Calculated properties

1. AsHNa2Zn [No. 11]: r2SCAN meta-GGA electron effective mass along [010] 0.14 m_0, electron effective mass at 9° from the normal to the bc plane 0.39 m_0, me* at 9° from c 2.0 m_0
2. LiMgO4Rh [No. 74]: r2SCAN meta-GGA electron effective mass along [010] 7.1 m_0, electron effective mass along a 7.7 m_0
3. CdCl5CsK2 [No. 71]: r2SCAN+rVV10 electron effective mass along a 0.44 m_0, electron effective mass along [010] 0.61 m_0, electron effective mass along c 0.68 m_0
4. FeO6SbSr2 [No. 12]: r2SCAN+U electron effective mass at 7° from the normal to the bc plane 1.9 m_0, electron effective mass along [010] 2.7 m_0, me* at 7° from c 2.8 m_0